Computed values

According to RPBE, a (001)-oriented surface of zabuyelite (Li<sub>2</sub>CO<sub>3</sub>) in No. 15 (5.8 Å slab) (remark: doubtful: it includes the strain energy of another functional's geometry) has a surface energy of 0.1 J/m². At the PET-MAD-S 1.6 (machine-learned potential) level, an ordered Hg<sub>0.5</sub>Zn<sub>0.5</sub>Se(11-20) slab in No. 160 (8.3 Å slab) shows a surface energy of 0.3 J/m². According to HSE06, a 2D slab of ScSbTe<sub>3</sub> (remark: doubtful) has an ionization energy of 4.7 eV. According to PBEsol, the Si<sub>In</sub> defect in HgIn<sub>2</sub>S<sub>4</sub> (mercury indium sulfide) in No. 141 (1 out of 8) has a lattice constant a of 7.651 Å, a lattice constant c of 10.76 Å, a mean distance from the doped site to its 6 nearest neighbours of 2.387 Å and a change in volume per atom of -2.010 %. According to PET-OMat-S (machine-learned potential), the Te<sub>Br</sub> defect in AuBr (gold bromide) in No. 70 (+2% biaxial strain in the (110) plane, 1/16 doping) has a substitution energy of 1.0 eV. At the mBJ level, LaY<sub>3</sub>Al<sub>4</sub>O<sub>12</sub> (lanthanum yttrium aluminum oxide) in No. 229 shows an electron effective mass of 1.06 electron masses. At the PET-MAD-S 1.6 (machine-learned potential) level, the V<sub>Se</sub><sup>×</sup> defect (site 3 of 3) in a sheet of SnPt<sub>2</sub>S<sub>3</sub>Se<sub>3</sub> (27-atom supercell, referenced to the pure elements) shows a formation energy of 2.0 eV. At the LDA level, CrSi (chromium silicide) in No. 198 shows a density of states within about 0.2 eV of the Fermi level of 1.046 states/eV per atom. According to PBEsol, a CsCl-type RhIn(110) slab in No. 221 (13.5 Å slab) has a surface energy of 1.2 J/m². According to PBEsol, a neutral Si vacancy (4-fold site) in ZnSiO3 in Cm (30-atom cell) (remark: doubtful) has a net spin moment of the cell of 4 μB. According to r2SCAN, a rutile HfO<sub>2</sub>(001) slab in No. 136 (8.0 Å slab) has an ionization energy of 5.4 eV. At the r2SCAN+D3(BJ) level, a sheet of Hf3S5Se in R3 (1 layer) shows an electron effective mass of 0.43 electron masses. According to PBE, O substituting for N (site 1 of 2) in beta-Si3N4 in P63/m (1 in 16) has a calculated widest gap near the Fermi level of 4.002 eV and a calculated gap between filled and empty levels of 0.000 eV. When undoped Si3N4 (amorphous) is measured, the band gap is 5.0 eV (approximate value). At the PBE level, a BaFe<sub>2</sub>P<sub>2</sub>O<sub>8</sub>(100) slab in No. 2 (8.1 Å slab) shows a surface energy of 0.4 J/m². According to LDA, the Cl<sub>I</sub> defect in demicheleite-(I) (BiSI) in No. 62 (1 out of 8) (remark: doubtful: it includes the strain energy of another functional's geometry) has a substitution energy of -0.3 eV. At the MACE-MPA-0 (machine-learned potential) level, vanadium replacing Ge in Sn<sub>2</sub>HfGeN<sub>4</sub> in No. 8 (1 out of 4) shows a substitution energy of -2.1 eV. At the PBE level, Zr<sub>2</sub>Nb<sub>3</sub>CN<sub>4</sub> in No. 71 shows a density of states within about 0.4 eV of the Fermi level of 0.409 states/eV per atom. At the PBE+D3(BJ) level, a sheet of NbSnS4 in P2/m (2 layers) shows a mean distance to the nearest neighbour of 2.475 Å, a height between the outermost atoms of 8.614 Å and a mean spacing of the layers of 5.647 Å. At the optB86b-vdW level, a (110) slab of TaC (tantalum carbide) (with a thickness of about 8 Å) shows a work function of 4.3 eV. According to r2SCAN, Ga<sub>4</sub>P<sub>3</sub>N in No. 156 (remark: doubtful: it includes the strain energy of another functional's geometry) has an energy of mixing from GaN and GaP in the P63mc structure of 195.4 meV/atom. According to r2SCAN+D3(BJ)-ATM, the P<sub>Te</sub> defect in MgZn<sub>3</sub>S<sub>3</sub>Te in No. 156 (1 out of 4) (remark: doubtful: the moment doesn't fit the electron count, so bands are partly filled on this k-mesh) has a calculated widest gap near the Fermi level of 1.001 eV and a calculated gap between filled and empty levels of 0.000 eV. According to PBEsol, ordered W<sub>0.8</sub>Mo<sub>0.2</sub> in No. 12 has a density of states within about 0.4 eV of the Fermi level of 0.518 states/eV per atom. According to r2SCAN, a 2D slab of Sn<sub>2</sub>GeTe<sub>6</sub> (remark: doubtful: it includes the strain energy of another functional's geometry) has a formation energy of 0.0 eV per atom. According to PET-OMat-S (machine-learned potential), the Rh-Co compound RhCo in No. 187 has a bulk modulus of 141 GPa. At the PBE+D3 level, a sheet of Sb4SeS5 in Cm (1 layer) (remark: doubtful) shows an ionization energy of 5.7 eV. According to PBE, a B<sub>2</sub>Te<sub>5</sub>(100) slab in No. 87 (12.0 Å slab) has an electron affinity of 4.4 eV. According to PBE, the Mg<sub>Al</sub> defect (next to 1 As and 3 P) in Ga<sub>3</sub>Al<sub>3</sub>P<sub>2</sub>As<sub>4</sub> in No. 156 (1 out of 9) (remark: doubtful) has a calculated widest gap near the Fermi level of 0.943 eV. At the PBEsol level, Li3NbTe2S2 in Cmm2 shows a longitudinal speed of sound in a polycrystal of 2.426 km/s, a transverse speed of sound in a polycrystal of 1.310 km/s and an elastic Debye temperature of 139.1 K. At the MACE-MPA-0 (machine-learned potential) level, an ordered MgS<sub>0.5</sub>Se<sub>0.5</sub>(11-20) slab in No. 160 (8.3 Å slab) shows a surface energy of 0.5 J/m². At the PET-MAD-S 1.6 (machine-learned potential) level, an ordered In<sub>0.5</sub>Ga<sub>0.5</sub>N(11-20) slab in No. 156 (5.0 Å slab) shows a surface energy of 1.5 J/m². At the LDA level, AlB2-type LuB<sub>2</sub> shows a density of states within about 0.4 eV of the Fermi level of 0.289 states/eV per atom. At the PBE level, an ordered ZrSi<sub>0.5</sub>Ge<sub>0.5</sub>(100) slab in No. 31 (5.7 Å slab) shows a calculated band gap of 0.0 eV.